Calculated properties

Crystal	Space group	Case	Functional	Remark	Result	experiment
ZrTi2N2O (110) surface	I4mm	8.7 Å thin film	revPBE	-	density of states within about 0.2 eV of the Fermi level 0.491 states/eV per atom	-
ordered Hf0.5Zr0.5STe0.75Se0.25	-	two-dimensional structure	AM05	doubtful: it includes the strain energy of another functional's geometry	energy of mixing from HfZrS2Se2 and HfZrS2Te2 as such sheets 2.775 meV/atom	-
W2MoGe3Si3 (010) surface	Cm	4.6 Å thin film	GGA-PBE	-	surface energy 1.75 J/m2	-
ordered MoS1.25Se0.25Te0.5	Cm	two-dimensional structure, 1 layer thick	rev-vdW-DF2	doubtful	electron affinity 3.85 eV	-
fcc Cu (001) surface	-	21.7 Å thin film	GGA-PBE	-	calculated band gap 0.00 eV	bulk Cu (Fm-3m): band gap = 0 eV (a metal, no gap)
Na4SnS4 (001) surface	P-42_1c	3.5 Å thin film	SevenNet-l3i5+D3(BJ) (machine-learned potential)	-	surface energy 0.49 J/m2	-
corundum-type In2O3	R-3c	neutral In vacancy, 30-site supercell	PBE+D3	-	net spin moment of the cell 3 μB; largest spin moment on one atom 0.559 μB	-
ordered Ta0.5Nb0.5N	P-6m2	-	LDA	-	energy of formation -1.58 eV/atom	-